Relaxed structures from a DFT study of gaseous TeH(OtBu); name: (tert-butoxo)hydridotellurium

They can include metastable forms and fragments. An ion may have rearranged or come apart. Learned potentials proposed many of the starting structures.

The neutral form of TeH(OtBu) (4 C, 10 H, 1 O and 1 Te atoms, singlet), relaxed in ωB97X-D3(BJ):
16
pbc="F F F"
Te 1.833 -2.011 0.981
H 1.511 -3.013 -0.305
C 0.035 -0.299 -1.324
C -0.137 0.05 0.153
C -1.593 0.412 0.454
C 0.795 1.19 0.565
O 0.101 -1.116 0.979
H -0.239 0.559 -1.958
H -0.608 -1.151 -1.593
H 1.081 -0.562 -1.549
H -2.256 -0.423 0.183
H -1.896 1.305 -0.116
H -1.718 0.619 1.527
H 0.565 2.104 -0.005
H 1.847 0.927 0.371
H 0.678 1.408 1.637

The cation of TeH(OtBu) (4 C, 10 H, 1 O and 1 Te atoms, charge +1, doublet), relaxed in ωB97X-D3(BJ):
16
pbc="F F F"
Te 1.015 1.241 -2.314
H -0.079 2.093 -3.227
C -0.581 0.808 1.28
C -0.094 -0.049 0.119
C -0.961 -1.282 -0.106
C 1.383 -0.391 0.229
O -0.334 0.804 -1.094
H -1.631 1.1 1.132
H 0.032 1.715 1.389
H -0.511 0.228 2.212
H -0.618 -1.856 -0.981
H -0.9 -1.933 0.778
H -2.012 -0.996 -0.255
H 2.006 0.514 0.34
H 1.553 -1.002 1.127
H 1.733 -0.993 -0.628

The anion of TeH(OtBu) (4 C, 10 H, 1 O and 1 Te atoms, charge -1, doublet), relaxed in ωB97X-D3(BJ):
16
pbc="F F F"
Te 2.292 -2.142 0.869
H 1.498 -3.156 -0.168
C 0.012 -0.273 -1.322
C -0.171 0.023 0.183
C -1.632 0.461 0.425
C 0.762 1.188 0.58
O 0.055 -1.105 0.963
H -0.223 0.605 -1.953
H -0.65 -1.106 -1.614
H 1.051 -0.582 -1.516
H -2.313 -0.361 0.147
H -1.902 1.361 -0.16
H -1.779 0.676 1.496
H 0.547 2.111 0.008
H 1.81 0.9 0.406
H 0.642 1.402 1.656
